hydrolysis of the Ga–N bond in the GaN cluster model GaCl₂(H₂O)-NHGa(OH)₂(H₂O) by H2O in aqueous solution, hydrolysis pathway, in pure water, 3 extra water molecules treated explicitly / LC-ωPBE-D3(BJ)/SMD//B3LYP-D4 (remark: this method missed its lab check; the change with temperature is unreliable; the metal has fewer neighbors than in many solids, so may react far more easily than its film; the metal may hold too few waters; ωB97M-V's barriers on metals are below measured ones; forms with a further bridge, which can be much lower, were left out) / log10 of the Eyring rate per bond in s⁻¹ (80 °C, in pure water): 2.8 / log10 of the Eyring rate per bond in s⁻¹ (160 °C, in pure water): 3.0
the aqueous cleavage of the Ge-Si bond of Ge(OH)3-SiH3 (a cluster model of SiGe) by NH2O⁻, 3 further explicit waters, etchant at 1 mol/L, associative path / ωB97M-V/C-PCM//B3LYP-D4 (remark: this method missed its lab check; the change with temperature is unreliable; B3LYP-D4 and ωB97M-V disagree, so the saddle may be misplaced; ωB97M-V's barriers for Ge and SiGe are far above those from measured etch rates) / log10 of the Eyring rate per bond in s⁻¹ (80 °C, 1 mol/L of etchant): -1.4
aqueous cleavage of the Si-As bond of SiF3-AsH2 (a cluster model of arsenic-doped silicon) by F⁻, 3 added explicit waters, c(etchant) = 1 mol/L, along the associative path / ωB97M-V/C-PCM//B3LYP-D4 (remark: this method missed its lab check; the change with temperature is unreliable) / log10 of the Eyring rate per bond in s⁻¹ (80 °C, 1 mol/L of etchant): 4.8
the aqueous cleavage of the Al-O bond of Al(OH)2(H2O)-OSi(OH)3 (a cluster model of a silicate of Al) by HCl, 3 further explicit waters, etchant at 1 mol/L, its parts already together, a path on which the metal first binds the new group / DLPNO-CCSD(T)/CBS//B3LYP-D4 plus ωB97M-V/SMD solvation (remark: this method missed its lab check; the change with temperature is unreliable; the metal has fewer neighbors than in many solids, so may react far more easily than its film; the metal may hold too few waters; ωB97M-V's barriers on metals are below measured ones; forms with a further bridge, which can be much lower, were left out) / log10 of the Eyring rate per bond in s⁻¹ (80 °C, 1 mol/L of preassociated etchant): 3.5
Si-O bond breaking by HF(aq) in SiO₂ modeled as a Si(OH)₂F-OSiH₃ cluster, 6 added explicit waters, c(etchant) = 1 mol/L, along the associative path / r²SCAN-D4/SMD//B3LYP-D4 (remark: this method missed its lab check; the change with temperature is unreliable) / log10 of the Eyring rate per bond in s⁻¹ (80 °C, 1 mol/L of etchant): 6.5
hydrolysis of the In–N bond in the InN cluster model InF₂(H₂O)-NHIn(OH)₂(H₂O) by H2O in aqueous solution, hydrolysis pathway, in pure water, 3 extra water molecules treated explicitly / r²SCAN-D4/SMD//B3LYP-D4 (remark: this method missed its lab check; the change with temperature is unreliable; the metal has fewer neighbors than in many solids, so may react far more easily than its film; the metal may hold too few waters; ωB97M-V's barriers on metals are below measured ones; forms with a further bridge, which can be much lower, were left out) / log10 of the Eyring rate per bond in s⁻¹ (80 °C, in pure water): 3.4 / log10 of the Eyring rate per bond in s⁻¹ (160 °C, in pure water): 5.0
the aqueous oxidation of the Si-Ge bond of SiH2(GeH3)-GeH3 (a cluster model of SiGe) by HO2⁻, 6 further explicit waters, etchant at 1 mol/L, multistep oxidation / ωB97M-V/C-PCM//B3LYP-D4 (remark: this method missed its lab check; the change with temperature is unreliable; ωB97M-V's barriers for Ge and SiGe are far above those from measured etch rates) / log10 of the Eyring rate per bond in s⁻¹ (80 °C, 1 mol/L of etchant): 4.1
the aqueous cleavage of the Si-N bond of Si(NHSiH3)2(NH2)-NHSiH3 (a cluster model of silicon nitride) by two HF, 3 further explicit waters, etchant at 1 mol/L, its parts already together, associative path / r²SCAN-D4/SMD//B3LYP-D4 (remark: this method missed its lab check; the change with temperature is unreliable; ωB97M-V's Si-N barriers are far below those from measured etch rates) / log10 of the Eyring rate per bond in s⁻¹ (80 °C, 1 mol/L of preassociated etchant): 7.5